{"compound": "elementary step AlH₂Cl* + * → AlHCl* + H* on Al₃Ta(110) with Al termination", "method": "r2SCAN+rVV10//rev-vdW-DF2", "remark": "this method puts whole depositions too far uphill", "ΔE_rxn (species adsorbed separately) [eV]": 0.77}
{"compound": "NH₂NH* → NHNH* + H* on Ru(0001) precovered with 9.8 F/nm²", "system": "simulation cell of 1.02 nm² in the surface plane", "method": "RPBE//rev-vdW-DF2", "remark": "not checked against measurements", "ΔE_rxn (species adsorbed separately) [eV]": 1.07}